gas-phase dissociative electron attachment e⁻ + AlMe2(NiPr2) → AlMe(NiPr2)⁻ + CH3
functional: r2SCAN-D4//ωB97X-D3(BJ)
remark: not checked against measurements
minimum energy thermochemically required for the reaction at 0 K: 2.44 eV

loss of Cl⁻ from SiCl2I2 on gas-phase electron attachment to leave neutral SiClI2
functional: PBE0-D3(BJ)//ωB97X-D3(BJ)
remark: not checked against measurements
minimum energy thermochemically required for the reaction at 0 K: 0.78 eV

gas-phase ion-pair formation e⁻ + CrO2H(OiPr) → CrO2(OiPr)⁺ (rearranged) + H⁻ + e⁻
functional: PBE0-D3(BJ)//ωB97X-D3(BJ)
remark: not checked against measurements
minimum energy thermochemically required for the reaction at 0 K: 9.81 eV

gas-phase dissociative ionization e⁻ + Zn(iBu) → Zn + iBu⁺ (rearranged) + 2 e⁻
functional: ωB97M-V//ωB97X-D3(BJ)
remark: not checked against measurements; unsure, as CCSD(T) disagrees
minimum energy thermochemically required for the reaction at 0 K: 6.86 eV